Simulation summary

| formula | system | method | remark | result |
|---|---|---|---|---|
| one-third dissociated H₂S monolayer on zinc-blende ZnS(110) (one molecule per surface Zn, fragments SH and H) | band of the Si-S stretch of SH bonded to Si and Zn (one mode per cell) at the reacting site after the step S-H* + SiMe3(NMe2) → S-SiMe3* + HNMe2, slab model with a cell area of 1.2 nm² | r2SCAN+rVV10 | the product may have lower forms | mean bond length ⟨r⟩ of the stretching bonds 2.216 Å; longitudinal interatomic force constant (Cartesian IFC) of the bond 8.1 eV/Å² |
| amorphous InGaZnO₄ with a surface OH density of 6.9 nm⁻² | band of the O-H stretch of weakly hydrogen-bonded OH bonded to Ga (one mode per cell) at the reacting site before the step O-H* + O-AlMe2* → (O)2AlMe* + CH4 (earlier: AlMe3 monomer binds at O-H and loses Me as CH4), slab model with a cell area of 1.2 nm² | rev-vdW-DF2 | one small patch, and a learned potential made the glass | mean bond length ⟨r⟩ of the stretching bonds 0.975 Å |
| Ir(111) + 1/4 ML O (fcc hollows, 2×2) | band of the C-H stretch of CH bonded to two C and Ru (the lower in wavenumber of 2 such; one mode per cell) at the reacting site after the step Ru(EtCp)2 → C14H17Ru* + H* (Ru(EtCp)2 dissociates at a C-H bond of an ethyl's CH3), slab model with a cell area of 1.0 nm² | rev-vdW-DF2 | the product may have lower forms | mean bond length ⟨r⟩ of the stretching bonds 1.093 Å |
| amorphous Al₂O₃ with a surface OH density of 7.2 nm⁻² | band of the Al-O stretch of OH bonded to Al (one mode per cell) at the reacting site after the step O-H* + HfCl4 → O-HfCl3* + HCl, slab model with a cell area of 1.1 nm² | r2SCAN+rVV10 | one small patch, and a learned potential made the glass; other bonds also changed, which the equation doesn't show; the product may have lower forms | mean bond length ⟨r⟩ of the stretching bonds 1.693 Å; longitudinal interatomic force constant (Cartesian IFC) of the bond 24.3 eV/Å² |